{"compound": "CsIn(OH)4", "space_group": "C2", "method": "DFT (r2SCAN)", "electronic permittivity": 2.82, "lowest optical vibration at Γ [cm⁻¹]": 49, "highest vibration at Γ, with the longitudinal shift [cm⁻¹]": 3747}
{"compound": "Sc3Be8P8", "space_group": "P-3m1", "method": "DFT (r2SCAN)", "density [g/cm³]": 2.69, "cohesive energy [eV/atom]": 4.43, "states at Fermi level [per eV per atom]": 0.229}
{"compound": "Bi1 Cl1 I2", "space_group": "C2/m", "method": "DFT (r2SCAN)", "net magnetic moment [μB per atom]": 0.00}
{"compound": "B1 Cs1 Hf1 O4", "space_group": "P6̄2m", "method": "DFT (r2SCAN)", "volume [Å³ per atom]": 14.8}
{"compound": "Cu2ZnSnS4", "space_group": "I-4", "method": "DFT (r2SCAN)", "density-of-states mass of the electrons [mₑ]": 0.13, "electron mass in the lightest direction [mₑ]": 0.14, "electron mass in the heaviest direction [mₑ]": 0.14, "electrons' distance to the next band at their edge [eV]": 1.67, "density-of-states mass of the holes [mₑ]": 1.12, "hole mass in the lightest direction [mₑ]": 0.77}
{"compound": "Cs1 O6 V1 W1", "space_group": "P4₁", "method": "DFT (r2SCAN)", "electronic permittivity": 4.90, "lowest optical vibration [cm⁻¹]": 40, "highest vibration at Γ, with the longitudinal shift [cm⁻¹]": 962, "largest principal refractive index": 2.28, "largest principal Born charge of V [e]": 9.28}
{"compound": "LiMgAgSn", "space_group": "F-43m", "method": "DFT (r2SCAN)", "net magnetic moment [μB per atom]": 0.00}
{"compound": "Mo1 Na2 O6 Ti1", "space_group": "R3̄", "method": "hybrid DFT (HSE06)", "theoretical least direct gap [eV]": 4.67, "density [g/cm³]": 3.90}
{"compound": "Al1 Na1 Sn1", "space_group": "P4/nmm", "method": "DFT (r2SCAN)", "phonon-limited resistivity at 300 K along the best direction [μΩ cm]": 54.75, "ratio of the highest to the lowest resistivity by direction": 53.85, "phonon-limited resistivity at 77 K by Ziman's formula in r2SCAN [μΩ cm]": 17.05, "rise of the phonon-limited resistivity with temperature at 300 K in r2SCAN [% per K]": 0.348, "Drude lifetime of the electrons at 300 K in r2SCAN [fs]": 6.5, "plasma energy in r2SCAN [eV]": 3.04}
{"compound": "Cl3 Hg1 Sn1", "space_group": "C2/m", "method": "hybrid DFT (HSE06)", "theoretical band gap [eV]": 3.02}
{"compound": "Ca2 O10 Si3 Ti1", "space_group": "P1̄", "method": "r2SCAN, of the electrons alone, at long wavelengths", "refractive index": 1.882, "birefringence": 0.082}
{"compound": "H1 Pd1 Pt2 Rh1", "space_group": "R3m", "method": "DFT (r2SCAN)", "density [g/cm³]": 16.12, "energy above competing phases [meV/atom]": 65, "cohesive energy [eV/atom]": 4.64, "states at Fermi level [per eV per atom]": 1.12}
{"compound": "Cs1 Cu3 Te2", "space_group": "C2/m", "method": "DFT (r2SCAN)", "net magnetic moment [μB per atom]": 0.00}
{"compound": "B3 Na2 O10 Sm3", "space_group": "Cm", "method": "hybrid DFT (HSE06)", "remark": "4f levels left out", "theoretical least direct gap [eV]": 4.99}
{"compound": "Ac2Mo3Si4", "space_group": "P21/c", "method": "r2SCAN, for the best-conducting or the mean polarisation", "remark": "above a zero of ε1 at 0.52 eV that is too damped to count", "energy of the lowest plasmon for the best-conducting or the mean polarisation [eV]": 15.18}
{"compound": "Ag1 Al2 Ca1", "space_group": "R3̄m", "system": "wavelength: 350, thickness: 10", "method": "DFT-PBEsol", "yellowness b*": 4, "chroma C*": 4, "share of sunlight that a flat surface absorbs [%]": 34, "transmittance of daylight through a film 10 nm thick [%]": 27, "width of the hyperbolic range of photon energy [eV]": 0.00, "contrast of the reflectance between polarisations at 350 nm [points]": 6}
{"compound": "RbTaO3", "space_group": "Pm-3m", "method": "a calculation of effective masses (r2SCAN on HSE06's structure, without spin-orbit coupling)", "hole mass in the lightest direction [mₑ]": 2.09, "hole mass in the heaviest direction [mₑ]": 2.09, "holes' distance to the next band at their edge [eV]": 0.00, "electrons' least distance to the next band, among the states near their edge [eV]": 0.00, "holes' least distance to the next band, among the states near their edge [eV]": 0.00}
{"compound": "Ag4 Yb1", "space_group": "I4/m", "method": "PBEsol, quasi-harmonic to first order", "mean linear thermal expansion at 300 K by PBEsol [10⁻⁶/K]": 20.6, "mean Grüneisen parameter at 300 K by PBEsol": 2.38, "thermal pressure coefficient at 300 K by PBEsol [MPa/K]": 5.29}
{"compound": "Sb3 Sn4", "space_group": "R3̄m", "method": "r2SCAN+rVV10", "density [g/cm³]": 6.87, "energy above competing phases [meV/atom]": 3, "cohesive energy [eV/atom]": 3.19, "states at Fermi level [per eV per atom]": 0.31}
{"compound": "C1 Ge2", "space_group": "I4₁/amd", "method": "DFT (r2SCAN)", "volume [Å³ per atom]": 15.2}
{"compound": "O7 Tl4 V2", "space_group": "R3̄m", "experimental value": "O7 Tl4 V2 (phase not stated): density 8.21 g/cm³ (292 K)", "method": "r2SCAN+rVV10", "density [g/cm³]": 5.98, "energy above competing phases [meV/atom]": 86, "cohesive energy [eV/atom]": 4.82}
{"compound": "Na3PS4", "space_group": "Pmn21", "method": "r2SCAN+rVV10", "lowest optical vibration at Γ [cm⁻¹]": 28, "highest vibration at Γ, with the longitudinal shift [cm⁻¹]": 582, "mean frequency of the polar vibrations [cm⁻¹]": 191}
{"compound": "Rh1 Si3 Th1", "space_group": "I4mm", "method": "DFT-PBEsol", "mean linear thermal expansion at 300 K in the full quasi-harmonic approximation by PBEsol [10⁻⁶/K]": 8.3, "share of the other modes' expansion at 300 K that stiffening modes cancel, by PBEsol [%]": 0.0}
{"compound": "Al2 F12 Ga1 Na3", "space_group": "C2", "method": "DFT (r2SCAN)", "density [g/cm³]": 2.88, "energy above competing phases [meV/atom]": 35, "cohesive energy [eV/atom]": 4.69}
{"compound": "Ar2 Bi1 F6 Sc1", "space_group": "Fm3̄m", "method": "hybrid DFT (HSE06)", "theoretical least direct gap [eV]": 7.16}
{"compound": "As2 Cd1 Li4", "space_group": "Pmm2", "method": "G0W0@r2SCAN (with r2SCAN's spin-orbit coupling added)", "theoretical least direct gap by G0W0 with spin-orbit coupling [eV]": 1.65, "theoretical excess of the least direct gap over the band gap by G0W0 with spin-orbit coupling [eV]": 0.00}
{"compound": "F1 Na1 O2 Se1", "space_group": "Cc", "method": "DFT (r2SCAN)", "formation energy [eV per atom]": -1.56}
{"compound": "Au4 Er1", "space_group": "I4/m", "method": "DFT (r2SCAN)", "formation energy [eV per atom]": -0.65}
{"compound": "C2 Na2", "space_group": "I4₁/acd", "method": "r2SCAN with independent particles and HSE06's gap, at 589 nm", "birefringence at 589 nm, if that lies below the direct gap": 0.116, "refractive index at 589 nm, if that lies below the direct gap": 1.66}
{"compound": "Ge1 Pt1 Zr1", "space_group": "Pnma", "method": "DFT (r2SCAN)", "plasmonic quality −ε1/ε2 at 633 nm": 0.00, "reflectance at 633 nm [%]": 54, "transmittance of daylight through a film 10 nm thick [%]": 22, "contrast of the reflectance between polarisations at 633 nm [points]": 3}
{"compound": "Au1 Cs1", "space_group": "Pm3̄m", "method": "QSGW", "least direct gap by QSGW [eV]": 3.35}
{"compound": "Ca1 P2 Th1", "space_group": "R3̄m", "method": "r2SCAN+rVV10", "formation energy [eV per atom]": -1.63}